At the r2SCAN level, Li2SnPbBr6 (space group Pm, No. 6) shows a D_calc of 4.199 g/cm³, a ⟨dNN⟩ of 2.697 Å, an a-axis lattice constant of 7.196 Å, a b lattice parameter of 4.400 Å, a c-axis length of 10.23 Å and an interaxial angle β in the conventional cell of 90.22 deg.
According to MACE-MPA-0 (machine-learned potential), Hf4CuC2S (space group P-6m2, No. 187) has a volume per atom of 15 A^3/atom.
At the WC level, LiSc2TaO6 (space group R3, No. 146) (+1.5% biaxial strain in the (0001) plane) shows a calculated band gap Eg of 4.1 eV.
According to LDA, IrTeCl (space group P3m1, No. 156) has a harmonic average of the effective mass of holes over crystal directions of 0.959 m_e.
According to HSE06, CoAuSn2 (space group P-3m1, No. 164) has a mean density of states in a window of roughly ±0.2 eV centred on EF of 0.395 states/eV per atom and a ⟨vF⟩ of 8.913 10⁵ m/s.
According to PET-MAD-S 1.6 (machine-learned potential), ZrVB4 (space group P6/mmm, No. 191) has a volume per atom of 9 A^3/atom.
According to r2SCAN, MgCd2ZnTe4 (space group I-4) has a lowest zone-centre optic mode frequency (negative when imaginary) of 42.72 cm-1, an average κL at 300 K of 5.198 W/(m·K), a κph(300 K) perpendicular to the c axis of 5.278 W/(m·K), a c-axis lattice thermal conductivity at 300 K of 5.038 W/(m·K) and a mean κ_lat of the monoisotopic crystal at T = 300 K of 5.288 W/(m·K).
According to HSE06, In2Al2AsSb3 (space group P-4m2, No. 115) has a volume per atom of 30 A^3/atom.
At the PBEsol level, Mg2YNbO6 (space group R3, No. 146) shows a calculated smallest direct gap of 3.858 eV.
At the r2SCAN level, In5N2PAs2 (space group R3m) (+1.6% biaxial strain in the (0001) plane) shows a lowest zone-centre optic mode frequency (negative when imaginary) of 34.00 cm-1.
At the r2SCAN level, Pt6SnPb5 (space group R32, No. 155) shows a volume per atom of 22 A^3/atom.
At the PBEsol level, Be5CdTe6 (space group P31m, No. 157) shows a C13 of 25.58 GPa, a C33 of 122.7 GPa, a C44 of 27.45 GPa, a Poisson's ratio from the Hill-averaged bulk and shear moduli of 0.254, a polycrystalline P-wave velocity of 4.317 km s⁻¹ and a transverse acoustic velocity vT in polycrystalline form of 2.481 km s⁻¹.